First-principles data

Rb2HfCl2Br4 in C2/m; DFT-LDA (remark: doubtful); hole mass (harmonic mean over directions) 1.250 m_e
Pt2Cd3 in P-3m1; GGA-PBEsol; elastic constant C33 239.0 GPa; elastic constant C44 24.45 GPa; Poisson's ratio (Hill average) 0.393; longitudinal speed of sound in a polycrystal 3.551 km/s; transverse speed of sound in a polycrystal 1.493 km/s; elastic Debye temperature 187.2 K